HSE06 gives a Ni-on-W substitution in WMoSe4 (P-6m2) a (−/0) level's depth below the conduction band minimum of 0.60 eV. r2SCAN with HSE06 band edges gives F on O's site in fergusonite LuNbO4 (C2/c) (site 8f at 0.17 0.29 0.66) (remark: further charges may be stable) a (0/+) level's depth below the conduction band minimum of 1.04 eV.